DFT results

La3Ni4Ge2 (C2/m) was studied in r²SCAN, where its interband contribution to ε_2 at 0.5 eV equals 76, its interband contribution to ε_2 at 0.75 eV equals 46, its interband contribution to ε_2 at 1 eV equals 35, its interband contribution to ε_2 at 1.25 eV equals 34, its interband contribution to ε_2 at 1.5 eV equals 26 and its interband contribution to ε_2 at 2 eV equals 16.
ScPt2Zn3 (P6/mmm) was studied in r²SCAN, where its interband contribution to ε_2 at 3 eV equals 10 and its interband contribution to ε_2 at 5 eV equals 6.5.
Within r²SCAN, IrPd2Pt (P4mm) is found to have an interband contribution to ε_2 at 3 eV of 12 and an interband contribution to ε_2 at 5 eV of 4.6.
Within r2SCAN+rVV10, GaHf2Te4 (C2/m) is found to have an interband contribution to ε_2 at 0.5 eV of 3.1, an interband contribution to ε_2 at 0.75 eV of 2.9, an interband contribution to ε_2 at 1 eV of 1.8, an interband contribution to ε_2 at 1.25 eV of 7.7, an interband contribution to ε_2 at 1.5 eV of 13 and an interband contribution to ε_2 at 2 eV of 9.0.
ScCu2Al2 (I4/mmm) was studied in r²SCAN, where its interband contribution to ε_2 at 0.5 eV equals 32, its interband contribution to ε_2 at 0.75 eV equals 39, its interband contribution to ε_2 at 1 eV equals 28, its interband contribution to ε_2 at 1.25 eV equals 20, its interband contribution to ε_2 at 1.5 eV equals 12 and its interband contribution to ε_2 at 2 eV equals 17.
Within r²SCAN, Ta14NbIr (Cmmm) is found to have an interband contribution to ε_2 at 0.5 eV of 118, an interband contribution to ε_2 at 0.75 eV of 41, an interband contribution to ε_2 at 1 eV of 22, an interband contribution to ε_2 at 1.25 eV of 19, an interband contribution to ε_2 at 1.5 eV of 19 and an interband contribution to ε_2 at 2 eV of 16.
Hf2CoAl3 (P6_3/mmc) was studied in r²SCAN, where its interband contribution to ε_2 at 0.5 eV equals 48, its interband contribution to ε_2 at 0.75 eV equals 51, its interband contribution to ε_2 at 1 eV equals 37, its interband contribution to ε_2 at 1.25 eV equals 28, its interband contribution to ε_2 at 1.5 eV equals 24 and its interband contribution to ε_2 at 2 eV equals 22.
Within r²SCAN, bcc Mo is found to have an interband contribution to ε_2 at 0.5 eV of 10, an interband contribution to ε_2 at 0.75 eV of 17, an interband contribution to ε_2 at 1 eV of 20, an interband contribution to ε_2 at 1.25 eV of 18, an interband contribution to ε_2 at 1.5 eV of 21 and an interband contribution to ε_2 at 2 eV of 32.
Within r²SCAN, Ba2CuZn4Ga3 (P-4m2) is found to have an interband contribution to ε_2 at 3 eV of 13 and an interband contribution to ε_2 at 5 eV of 5.0.
Sr2GaSbP (P2_1/m) was studied in r2SCAN+rVV10, where its interband contribution to ε_2 at 0.5 eV equals 2.1, its interband contribution to ε_2 at 0.75 eV equals 2.2, its interband contribution to ε_2 at 1 eV equals 4.0, its interband contribution to ε_2 at 1.25 eV equals 5.8, its interband contribution to ε_2 at 1.5 eV equals 5.0 and its interband contribution to ε_2 at 2 eV equals 6.9.
Pd3In8Ga (Pm-3m) was studied in r²SCAN, where its interband contribution to ε_2 at 0.5 eV equals 117, its interband contribution to ε_2 at 0.75 eV equals 84, its interband contribution to ε_2 at 1 eV equals 40, its interband contribution to ε_2 at 1.25 eV equals 26, its interband contribution to ε_2 at 1.5 eV equals 21 and its interband contribution to ε_2 at 2 eV equals 25.
Within r²SCAN, Ca2Ru2B2C (C2/m) is found to have an interband contribution to ε_2 at 3 eV of 10 and an interband contribution to ε_2 at 5 eV of 6.7.
Nb5GaGe2 (I4/mcm) was studied in r²SCAN, where its interband contribution to ε_2 at 3 eV equals 18 and its interband contribution to ε_2 at 5 eV equals 11.
Within r²SCAN, CaPt3O4 (Pm-3n) is found to have an interband contribution to ε_2 at 3 eV of 8.3 and an interband contribution to ε_2 at 5 eV of 4.2.
Within r²SCAN, TiRh2 (Pnma) is found to have an interband contribution to ε_2 at 3 eV of 33 and an interband contribution to ε_2 at 5 eV of 10.
NiV2Se6 (C2/m) was studied in r2SCAN+rVV10, where its interband contribution to ε_2 at 0.5 eV equals 8.1, its interband contribution to ε_2 at 0.75 eV equals 14, its interband contribution to ε_2 at 1 eV equals 14, its interband contribution to ε_2 at 1.25 eV equals 14, its interband contribution to ε_2 at 1.5 eV equals 13 and its interband contribution to ε_2 at 2 eV equals 13.
Within r²SCAN, YRuPd2B (P4/mmm) is found to have an interband contribution to ε_2 at 3 eV of 15 and an interband contribution to ε_2 at 5 eV of 9.0.
Mo5CrSi2 (P-4m2) was studied in r²SCAN, where its interband contribution to ε_2 at 0.5 eV equals 74, its interband contribution to ε_2 at 0.75 eV equals 51, its interband contribution to ε_2 at 1 eV equals 43, its interband contribution to ε_2 at 1.25 eV equals 31, its interband contribution to ε_2 at 1.5 eV equals 31 and its interband contribution to ε_2 at 2 eV equals 36.
MgZn4Ga5 (C2/m) was studied in r²SCAN, where its interband contribution to ε_2 at 0.5 eV equals 108, its interband contribution to ε_2 at 0.75 eV equals 97, its interband contribution to ε_2 at 1 eV equals 67, its interband contribution to ε_2 at 1.25 eV equals 60, its interband contribution to ε_2 at 1.5 eV equals 50 and its interband contribution to ε_2 at 2 eV equals 39.
Zr2AgGe2 (P4/mbm) was studied in r²SCAN, where its interband contribution to ε_2 at 3 eV equals 16 and its interband contribution to ε_2 at 5 eV equals 11.
MgZr2Ir3 (P4/mmm) was studied in r²SCAN, where its interband contribution to ε_2 at 0.5 eV equals 50, its interband contribution to ε_2 at 0.75 eV equals 39, its interband contribution to ε_2 at 1 eV equals 25, its interband contribution to ε_2 at 1.25 eV equals 25, its interband contribution to ε_2 at 1.5 eV equals 24 and its interband contribution to ε_2 at 2 eV equals 22.
Within r²SCAN, Sc2HfZn6 (P6/mmm) is found to have an interband contribution to ε_2 at 0.5 eV of 50, an interband contribution to ε_2 at 0.75 eV of 20, an interband contribution to ε_2 at 1 eV of 24, an interband contribution to ε_2 at 1.25 eV of 26, an interband contribution to ε_2 at 1.5 eV of 21 and an interband contribution to ε_2 at 2 eV of 12.
HfZrPt (Fmmm) was studied in r²SCAN, where its interband contribution to ε_2 at 3 eV equals 13 and its interband contribution to ε_2 at 5 eV equals 10.
Ni2ZrSb (P6_3/mmc) was studied in r²SCAN, where its interband contribution to ε_2 at 3 eV equals 17 and its interband contribution to ε_2 at 5 eV equals 12.